DFT results

Calculations on Zn7Ga2 [P-31m, no. 162] with DFT (r2SCAN) yield a ħω_p of 9.60 eV, a Fermi-surface rms average of vF of 14.1 ×10⁵ m/s, a bulk resistivity × electron mean free path of 7.91 ×10⁻¹⁶ Ω m², a smallest intraband plasma frequency of 8.45 eV, a plasma frequency along the direction where it is highest of 10.13 eV and a best-axis ρλ of 7.36 ×10⁻¹⁶ Ω m².
Calculations on SrAgAu2Al [I-4m2, no. 119] with DFT (r2SCAN) yield a ħω_p of 5.52 eV, a Fermi-surface rms average of vF of 9.05 ×10⁵ m/s, a bulk resistivity × electron mean free path of 15.0 ×10⁻¹⁶ Ω m², a smallest intraband plasma frequency of 4.66 eV, a plasma frequency along the direction where it is highest of 5.90 eV and a best-axis ρλ of 13.0 ×10⁻¹⁶ Ω m².
With DFT (r2SCAN), we obtain for Dy2Cu12Ga5 [R-3m, no. 166] a ħω_p of 4.12 eV, a Fermi-surface rms average of vF of 4.72 ×10⁵ m/s, a bulk resistivity × electron mean free path of 15.0 ×10⁻¹⁶ Ω m², a smallest intraband plasma frequency of 3.81 eV, a plasma frequency along the direction where it is highest of 4.27 eV and a best-axis ρλ of 14.3 ×10⁻¹⁶ Ω m².
With DFT (r2SCAN), we obtain for TiTa3Cr8 [R3m, no. 160] a ħω_p of 4.12 eV, a Fermi-surface rms average of vF of 3.70 ×10⁵ m/s, a bulk resistivity × electron mean free path of 11.7 ×10⁻¹⁶ Ω m², a smallest intraband plasma frequency of 3.91 eV, a plasma frequency along the direction where it is highest of 4.21 eV and a best-axis ρλ of 11.1 ×10⁻¹⁶ Ω m².
Calculations on Zr2V3Pt [P63/mmc, no. 194] with DFT (r2SCAN) yield a ħω_p of 2.49 eV, a Fermi-surface rms average of vF of 2.36 ×10⁵ m/s, a bulk resistivity × electron mean free path of 20.1 ×10⁻¹⁶ Ω m², a smallest intraband plasma frequency of 2.24 eV, a plasma frequency along the direction where it is highest of 2.93 eV and a best-axis ρλ of 14.7 ×10⁻¹⁶ Ω m².
Calculations on Sc10Si3As3 [P-62m, no. 189] with DFT (r2SCAN) yield a ħω_p of 2.29 eV, a Fermi-surface rms average of vF of 2.49 ×10⁵ m/s, a bulk resistivity × electron mean free path of 24.5 ×10⁻¹⁶ Ω m², a smallest intraband plasma frequency of 2.19 eV, a plasma frequency along the direction where it is highest of 2.48 eV and a best-axis ρλ of 21.8 ×10⁻¹⁶ Ω m².
With DFT (r2SCAN), we obtain for LaCo2Ga2 [I4/mmm, no. 139] a ħω_p of 2.79 eV, a Fermi-surface rms average of vF of 2.96 ×10⁵ m/s, a bulk resistivity × electron mean free path of 21.0 ×10⁻¹⁶ Ω m², a smallest intraband plasma frequency of 2.52 eV, a plasma frequency along the direction where it is highest of 3.25 eV and a best-axis ρλ of 15.7 ×10⁻¹⁶ Ω m².
Calculations on SrPd2SnSb [P4/nmm, no. 129] with DFT (r2SCAN) yield a ħω_p of 5.07 eV, a Fermi-surface rms average of vF of 6.91 ×10⁵ m/s, a bulk resistivity × electron mean free path of 13.7 ×10⁻¹⁶ Ω m², a smallest intraband plasma frequency of 4.54 eV, a plasma frequency along the direction where it is highest of 5.31 eV and a best-axis ρλ of 12.5 ×10⁻¹⁶ Ω m².
Calculations on ScPd5Pt6 [Immm, no. 71] with DFT (r2SCAN) yield a ħω_p of 4.08 eV, a Fermi-surface rms average of vF of 2.85 ×10⁵ m/s, a bulk resistivity × electron mean free path of 10.0 ×10⁻¹⁶ Ω m², a smallest intraband plasma frequency of 3.81 eV, a plasma frequency along the direction where it is highest of 4.38 eV and a best-axis ρλ of 8.80 ×10⁻¹⁶ Ω m².
With DFT (r2SCAN), we obtain for Mg3RhSn [Cmcm, no. 63] a ħω_p of 4.42 eV, a Fermi-surface rms average of vF of 5.99 ×10⁵ m/s, a bulk resistivity × electron mean free path of 16.5 ×10⁻¹⁶ Ω m², a smallest intraband plasma frequency of 3.65 eV, a plasma frequency along the direction where it is highest of 4.98 eV and a best-axis ρλ of 13.2 ×10⁻¹⁶ Ω m².
Calculations on MgMnPt6 [P4/mmm, no. 123] with DFT (r2SCAN) yield a ħω_p of 5.72 eV, a Fermi-surface rms average of vF of 4.94 ×10⁵ m/s, a bulk resistivity × electron mean free path of 8.05 ×10⁻¹⁶ Ω m², a smallest intraband plasma frequency of 5.62 eV, a plasma frequency along the direction where it is highest of 5.78 eV and a best-axis ρλ of 7.98 ×10⁻¹⁶ Ω m².
With DFT (r2SCAN), we obtain for LuRu3B2 [P6/mmm, no. 191] a ħω_p of 4.50 eV, a Fermi-surface rms average of vF of 4.15 ×10⁵ m/s, a bulk resistivity × electron mean free path of 11.3 ×10⁻¹⁶ Ω m², a smallest intraband plasma frequency of 3.83 eV, a plasma frequency along the direction where it is highest of 5.60 eV and a best-axis ρλ of 8.49 ×10⁻¹⁶ Ω m².
Calculations on SrBi2Cu2O4Te2 [I4/mmm, no. 139] with r²SCAN+rVV10 yield a ħω_p of 2.72 eV, a Fermi-surface rms average of vF of 4.07 ×10⁵ m/s, a bulk resistivity × electron mean free path of 31.7 ×10⁻¹⁶ Ω m², a smallest intraband plasma frequency of 0.80 eV, a plasma frequency along the direction where it is highest of 3.28 eV and a best-axis ρλ of 22.4 ×10⁻¹⁶ Ω m².
Calculations on Ca2Ga7Ge [P-4m2, no. 115] with DFT (r2SCAN) yield a ħω_p of 5.37 eV, a Fermi-surface rms average of vF of 10.2 ×10⁵ m/s, a bulk resistivity × electron mean free path of 18.9 ×10⁻¹⁶ Ω m², a smallest intraband plasma frequency of 2.12 eV, a plasma frequency along the direction where it is highest of 6.40 eV and a best-axis ρλ of 13.7 ×10⁻¹⁶ Ω m².
With DFT (r2SCAN), we obtain for Sr2Cu7Al12 [P-3] a ħω_p of 4.47 eV, a Fermi-surface rms average of vF of 6.57 ×10⁵ m/s, a bulk resistivity × electron mean free path of 17.1 ×10⁻¹⁶ Ω m², a smallest intraband plasma frequency of 3.92 eV, a plasma frequency along the direction where it is highest of 5.41 eV and a best-axis ρλ of 11.9 ×10⁻¹⁶ Ω m².
Calculations on Sc8As3Se4S [R-3m, no. 166] with DFT (r2SCAN) yield a ħω_p of 3.86 eV, a Fermi-surface rms average of vF of 5.12 ×10⁵ m/s, a bulk resistivity × electron mean free path of 18.1 ×10⁻¹⁶ Ω m², a smallest intraband plasma frequency of 3.31 eV, a plasma frequency along the direction where it is highest of 4.10 eV and a best-axis ρλ of 16.1 ×10⁻¹⁶ Ω m².
With DFT (r2SCAN), we obtain for Sr4PaNp3N8 [R-3m, no. 166] a ħω_p of 1.25 eV, a Fermi-surface rms average of vF of 2.02 ×10⁵ m/s, a bulk resistivity × electron mean free path of 67.0 ×10⁻¹⁶ Ω m², a smallest intraband plasma frequency of 1.07 eV, a plasma frequency along the direction where it is highest of 1.33 eV and a best-axis ρλ of 55.6 ×10⁻¹⁶ Ω m².
Calculations on double perovskite Sr2CeIrO6 with DFT (r2SCAN) yield a ħω_p of 0.41 eV, a Fermi-surface rms average of vF of 0.84 ×10⁵ m/s, a bulk resistivity × electron mean free path of 286 ×10⁻¹⁶ Ω m², a smallest intraband plasma frequency of 0.35 eV, a plasma frequency along the direction where it is highest of 0.46 eV and a best-axis ρλ of 258 ×10⁻¹⁶ Ω m².
With DFT (r2SCAN), we obtain for Ba2NiSn6 [P-3m1, no. 164] a ħω_p of 3.39 eV, a Fermi-surface rms average of vF of 5.84 ×10⁵ m/s, a bulk resistivity × electron mean free path of 27.3 ×10⁻¹⁶ Ω m², a smallest intraband plasma frequency of 3.29 eV, a plasma frequency along the direction where it is highest of 3.58 eV and a best-axis ρλ of 25.7 ×10⁻¹⁶ Ω m².
With DFT (r2SCAN), we obtain for BaSr2In2 [P4/mbm, no. 127] a ħω_p of 2.94 eV, a Fermi-surface rms average of vF of 4.67 ×10⁵ m/s, a bulk resistivity × electron mean free path of 30.1 ×10⁻¹⁶ Ω m², a smallest intraband plasma frequency of 2.16 eV, a plasma frequency along the direction where it is highest of 4.07 eV and a best-axis ρλ of 18.5 ×10⁻¹⁶ Ω m².
Calculations on ZrTaNb2 [P4/mmm, no. 123] with DFT (r2SCAN) yield a ħω_p of 6.76 eV, a Fermi-surface rms average of vF of 4.62 ×10⁵ m/s, a bulk resistivity × electron mean free path of 5.29 ×10⁻¹⁶ Ω m², a smallest intraband plasma frequency of 5.85 eV, a plasma frequency along the direction where it is highest of 7.16 eV and a best-axis ρλ of 4.66 ×10⁻¹⁶ Ω m².
With DFT (r2SCAN), we obtain for NbNi15Sn4 [P4/mmm, no. 123] a ħω_p of 1.88 eV, a Fermi-surface rms average of vF of 3.04 ×10⁵ m/s, a bulk resistivity × electron mean free path of 43.7 ×10⁻¹⁶ Ω m², a smallest intraband plasma frequency of 1.37 eV, a plasma frequency along the direction where it is highest of 2.09 eV and a best-axis ρλ of 34.5 ×10⁻¹⁶ Ω m².
Calculations on Ti3Se5 [P-1, no. 2] with DFT (r2SCAN) yield a ħω_p of 1.39 eV, a Fermi-surface rms average of vF of 1.89 ×10⁵ m/s, a bulk resistivity × electron mean free path of 51.5 ×10⁻¹⁶ Ω m², a smallest intraband plasma frequency of 0.90 eV, a plasma frequency along the direction where it is highest of 1.89 eV and a best-axis ρλ of 30.8 ×10⁻¹⁶ Ω m².
With DFT (r2SCAN), we obtain for Zr4GaC2As [P-6m2, no. 187] a ħω_p of 3.99 eV, a Fermi-surface rms average of vF of 4.88 ×10⁵ m/s, a bulk resistivity × electron mean free path of 15.7 ×10⁻¹⁶ Ω m², a smallest intraband plasma frequency of 2.07 eV, a plasma frequency along the direction where it is highest of 4.66 eV and a best-axis ρλ of 11.5 ×10⁻¹⁶ Ω m².
With DFT (r2SCAN), we obtain for Pd6ZnAl [P4/mmm] a ħω_p of 5.53 eV, a Fermi-surface rms average of vF of 4.38 ×10⁵ m/s, a bulk resistivity × electron mean free path of 8.56 ×10⁻¹⁶ Ω m², a smallest intraband plasma frequency of 5.22 eV, a plasma frequency along the direction where it is highest of 5.67 eV and a best-axis ρλ of 8.32 ×10⁻¹⁶ Ω m².
Calculations on WCrFeAl [F-43m, no. 216] with DFT (r2SCAN) yield a ħω_p of 2.44 eV, a Fermi-surface rms average of vF of 2.55 ×10⁵ m/s, a bulk resistivity × electron mean free path of 22.3 ×10⁻¹⁶ Ω m² and a transport spin polarization Pt of -36 %.
With DFT (r2SCAN), we obtain for Sr2AgGa3Al4 [P-4m2, no. 115] a ħω_p of 4.01 eV, a Fermi-surface rms average of vF of 7.09 ×10⁵ m/s, a bulk resistivity × electron mean free path of 23.3 ×10⁻¹⁶ Ω m², a smallest intraband plasma frequency of 1.89 eV, a plasma frequency along the direction where it is highest of 4.73 eV and a best-axis ρλ of 17.4 ×10⁻¹⁶ Ω m².
Calculations on CaCo2Zn9 [I41/amd, no. 141] with DFT (r2SCAN) yield a ħω_p of 2.69 eV, a Fermi-surface rms average of vF of 3.19 ×10⁵ m/s, a bulk resistivity × electron mean free path of 23.8 ×10⁻¹⁶ Ω m², a smallest intraband plasma frequency of 2.41 eV, a plasma frequency along the direction where it is highest of 2.82 eV and a best-axis ρλ of 21.7 ×10⁻¹⁶ Ω m².
Calculations on Ti2Rh5Au [Pbam, no. 55] with DFT (r2SCAN) yield a ħω_p of 4.31 eV, a Fermi-surface rms average of vF of 4.00 ×10⁵ m/s, a bulk resistivity × electron mean free path of 11.3 ×10⁻¹⁶ Ω m², a smallest intraband plasma frequency of 3.59 eV, a plasma frequency along the direction where it is highest of 4.79 eV and a best-axis ρλ of 9.24 ×10⁻¹⁶ Ω m².
With DFT (r2SCAN), we obtain for ErNiAl [P-62m, no. 189] a ħω_p of 4.17 eV, a Fermi-surface rms average of vF of 3.97 ×10⁵ m/s, a bulk resistivity × electron mean free path of 12.2 ×10⁻¹⁶ Ω m², a smallest intraband plasma frequency of 3.43 eV, a plasma frequency along the direction where it is highest of 5.35 eV and a best-axis ρλ of 7.78 ×10⁻¹⁶ Ω m².
With DFT (r2SCAN), we obtain for HfTiRh [I4mm, no. 107] a ħω_p of 3.77 eV, a Fermi-surface rms average of vF of 3.90 ×10⁵ m/s, a bulk resistivity × electron mean free path of 14.8 ×10⁻¹⁶ Ω m², a smallest intraband plasma frequency of 3.36 eV, a plasma frequency along the direction where it is highest of 3.96 eV and a best-axis ρλ of 13.3 ×10⁻¹⁶ Ω m².
With DFT (r2SCAN), we obtain for La3In2Al [P-3m1, no. 164] a ħω_p of 2.95 eV, a Fermi-surface rms average of vF of 5.41 ×10⁵ m/s, a bulk resistivity × electron mean free path of 36.4 ×10⁻¹⁶ Ω m², a smallest intraband plasma frequency of 2.60 eV, a plasma frequency along the direction where it is highest of 3.11 eV and a best-axis ρλ of 31.6 ×10⁻¹⁶ Ω m².